Measurements on unstrained As1 Se1 (amorphous) find an optical gap of 1.55 eV (298 K, glass; edge at 15% transmission, 0.178 cm thick (absorption about 8 cm-1), optical transmission). When As1 Se1 (P21/c) (+2% [010] uniaxial strain) is calculated with r2SCAN+D3(BJ), the computed energy band gap is 1.39 eV.
When ordered Ba0.5Ca0.5Te (P4/mmm) is calculated with GGA-PBEsol, the computed energy band gap is 1.39 eV.